Simulation summary

formula, space group, system, method, remark, result, lab value
rutile tungsten dioxide, -, "(100)-oriented surface, 5.0 Å film", DFT (PBE), -, surface energy σ 1.69 J m⁻², -
tetragonal In4GaAs2Bi3, I-4m2, -, DFT (PBE), -, mean atomic volume 34.3 Å^3/atom, -
orthorhombic LaTe2 (lanthanum ditelluride), Pma2, "(100)-oriented surface, 15.8 Å film", DFT (PBEsol), -, computed E_gap 0.00 eV, -
rhombohedral RbKH2, R-3m, -, PET-OMAD-S (machine-learned potential), -, lowest optical-branch frequency at the BZ center (negative for an imaginary mode) 59.43 cm⁻¹, -
Pd4Se, P-421c, "(001) surface, 11.3 Å film", MACE-MPA-0 (machine-learned potential), -, surface energy σ 1.04 J m⁻², -
Sn2GeSi, P3m1, "B substituting for Si (next to 1 Ge and 3 Sn), 1 in 8", DFT (PBEsol), -, electronic density of states near the Fermi level (within about 0.4 eV) 0.135 states/eV per atom, -
TiN (titanium mononitride), -, "(001)-oriented surface, 19.1 Å film", rev-vdW-DF2, -, E_vac − EF 3.22 eV, TiN (Fm-3m): work function = 4.7 eV
zinc-blende aluminium phosphide, -, "(110)-oriented surface, 7.8 Å film", PW91, doubtful: it includes the strain energy of another functional's geometry, surface energy σ 0.93 J m⁻², -
MoSTe, Cm, "sheet, 1 layer", DFT-LDA, doubtful, CBM depth below vacuum 3.84 eV, -
monoclinic Au4Cu, C2/m, -, EAM (force field), -, mean atomic volume 15.6 Å^3/atom, -
InAl2PAs2, I-4m2, "(100) surface, 6.1 Å film", DFT-LDA, -, CBM depth below vacuum 5.20 eV, -
trigonal NbGe2 (niobium digermanide), P3_212, "neutral Nb_Ge, 27-atom cell, Ge-rich", DFT (PBE), -, formation enthalpy 2.42 eV, -
Bi2InSbTe6, -, "neutral V_Te (next to 4 Bi, 1 In and 1 Sb) in a sheet, 20-atom cell, from the pure elements", DFT (PBEsol), doubtful: it includes the strain energy of another functional's geometry, formation enthalpy 1.66 eV, -
tetragonal PtCoAl, I4mm, "(100)-oriented surface, 4.1 Å film", MACE-MPA-0 (machine-learned potential), -, surface energy σ 1.85 J m⁻², -
rhombohedral LaScY2O6, R3, -, DFT (PBE), -, lattice parameter a 5.798 Å; c 15.16 Å; D_calc 5.166 g/cm³; mean distance to the closest neighbouring atom 2.204 Å; mean bond length at the Y site for 6-fold coordination 2.294 Å, -
Zn2TiSnO6, R3, -, DFT (PBE), -, mean atomic volume 11.2 Å^3/atom, -
orthorhombic TiPtNiAl3, Amm2, "Mg_Ti, 16.7% Mg", DFT (PBE), -, electronic density of states near the Fermi level (within about 0.4 eV) 0.513 states/eV per atom, -
B20 nickel monosilicide, -, -, RPBE, -, electronic density of states near the Fermi level (within about 0.2 eV) 0.333 states/eV per atom, -
delta-tungsten mononitride, -, "(11-20)-oriented surface, 7.1 Å film", vdW-DF-C09, -, electronic density of states near the Fermi level (within about 0.2 eV) 0.582 states/eV per atom, -
monoclinic WMoSe3Te, P2/m, -, MACE-MPA-0+D3(BJ) (machine-learned potential), without LO-TO splitting, highest optical phonon frequency at Γ 309 cm⁻¹, -
orthorhombic HfZr2TiO8, Cmm2, "neutral V_O (site 2 of 4), 24-atom cell", DFT (PBEsol), doubtful, total spin moment ms of the cell 0.440 μ_B; largest local spin magnetic moment μ_spin 0.055 μ_B, -
MgO (magnesia), -, "(001)-oriented surface, 12.6 Å film", DFT (PBE), doubtful: it includes the strain energy of another functional's geometry, surface energy σ 0.84 J m⁻², "surface energy = 1.2 J/m² ((001) face, extrapolated to 0 K, cleavage or contact angle)"
orthorhombic Cs2AgAuI3Cl3, Fmm2, -, MACE-MPA-0+D3(BJ) (machine-learned potential), doubtful: the cell and its end members may not have kept one structure, Cs2Au2I3Cl3–Cs2Ag2I3Cl3 mixing energy (Fmm2 endmembers as reference) 5.899 meV atom⁻¹, -
Ga4Sc3AlO12, P1, -, MACE-MPA-0 (machine-learned potential), -, E_form -2.74 eV per atom, -